PBEsol predicts that the tetragonal NbPd(110) surface (P4/mmm) (11.8 Å thick) has a surface energy per unit area of 2.43 J/m².
WC gives the tetragonal IrSn$_{4}$(100) surface (P4/nbm) (12.7 Å thick) (remark: doubtful: it includes the strain energy of another functional's geometry) a surface energy per unit area of 1.07 J/m².
HSE03 gives the tetragonal MgIrGe(001) surface (P4/nmm) (12.3 Å thick) (remark: doubtful: it includes the strain energy of another functional's geometry) a surface energy per unit area of 0.84 J/m².
SevenNet-0 (machine-learned potential) gives the (100) surface of Ti3Co (Imm2) (7.1 Å film) (remark: doubtful) a surface energy per unit area of 2.02 J/m².
HISS predicts that the monoclinic Sc$_{3}$Ag$_{2}$Ga$_{4}$(010) surface (C2/m) (8.8 Å thick) (remark: doubtful: it includes the strain energy of another functional's geometry) has a surface energy per unit area of 1.30 J/m².
r2SCAN gives the (110) surface of RhPtGe (F-43m) (6.1 Å film) a surface energy per unit area of 1.72 J/m².
PET-OMAD-S (machine-learned potential) gives the orthorhombic V$_{2}$O$_{5}$(100) surface (Pmmn) (8.8 Å thick) a surface energy per unit area of 0.69 J/m².
vdW-DF-cx gives the orthorhombic La$_{5}$CoAu$_{2}$(010) surface (Pbam) (12.4 Å thick) (remark: doubtful: it includes the strain energy of another functional's geometry) a surface energy per unit area of 1.18 J/m².
HSE06 gives the tetragonal Ta$_{3}$WMo$_{2}$(101) surface (P4/mmm) (12.1 Å thick) (remark: doubtful: it includes the strain energy of another functional's geometry) a surface energy per unit area of 3.43 J/m².
HSE06 predicts that the tetragonal Nb$_{5}$WMo$_{4}$(101) surface (P4/mmm) (9.4 Å thick) (remark: doubtful: it includes the strain energy of another functional's geometry) has a surface energy per unit area of 3.28 J/m².
vdW-DF-cx gives the monoclinic La$_{3}$Pt$_{2}$Si$_{4}$(001) surface (C2/m) (8.3 Å thick) (remark: doubtful: it includes the strain energy of another functional's geometry) a surface energy per unit area of 1.44 J/m².
LDA gives the hexagonal Sc$_{2}$ZrO(10$\bar{1}$0) surface (P6$_{3}$/mmc) (5.4 Å thick) (remark: doubtful: it includes the strain energy of another functional's geometry) a surface energy per unit area of 1.79 J/m².
r2SCAN+rVV10 predicts that the (100) surface of VNi3 (Pmmn) (8.1 Å film) has a surface energy per unit area of 2.81 J/m².
r2SCAN+rVV10 predicts that the (100) surface of CrP2 (C2/m) (14.1 Å film) (remark: doubtful: it includes the strain energy of another functional's geometry) has a surface energy per unit area of 1.79 J/m².
SevenNet-l3i5 (machine-learned potential) gives the orthorhombic Hf$_{2}$TaNbO$_{8}$(100) surface (Cmm2) (10.2 Å thick) (remark: doubtful: a label or description may not fit the structure that was computed) a surface energy per unit area of 0.69 J/m².
r2SCAN predicts that the monoclinic WTi$_{2}$VC$_{4}$(010) surface (C2/m) (7.5 Å thick) has a surface energy per unit area of 3.35 J/m².
rev-vdW-DF2 gives the tetragonal ScTiP(001) surface (P4/nmm) (14.1 Å thick) (remark: doubtful: it includes the strain energy of another functional's geometry) a surface energy per unit area of 1.41 J/m².
PET-OMAD-S (machine-learned potential) gives the tetragonal Ca$_{2}$YZn$_{3}$(110) surface (P4/mmm) (10.1 Å thick) a surface energy per unit area of 0.75 J/m².
r2SCAN+D3(BJ) predicts that the trigonal RbPtO$_{6}$I(11$\bar{2}$0) surface (P312) (10.4 Å thick) has a surface energy per unit area of 1.12 J/m².
PBEsol predicts that the orthorhombic NbPtSi(001) surface (Pnma) (11.0 Å thick) has a surface energy per unit area of 2.47 J/m².
PET-OMat-S (machine-learned potential) predicts that the trigonal Ru$_{2}$NiCu$_{5}$(11$\bar{2}$0) surface (P3m1) (6.4 Å thick) has a surface energy per unit area of 1.96 J/m².
MACE-MPA-0 (machine-learned potential) gives the trigonal CaZnO$_{2}$(10$\bar{1}$0) surface (P3$_{1}$21) (11.0 Å thick) a surface energy per unit area of 0.94 J/m².
r2SCAN+D4+SOC gives the rhombohedral K$_{2}$Na$_{2}$HgAs$_{2}$(11$\bar{2}$0) surface (R$\bar{3}$m) (10.6 Å thick) a surface energy per unit area of 0.32 J/m².
HSE06 predicts that the monoclinic FrAsH(010) surface (C2/m) (5.7 Å thick) (remark: doubtful: it includes the strain energy of another functional's geometry) has a surface energy per unit area of 0.21 J/m².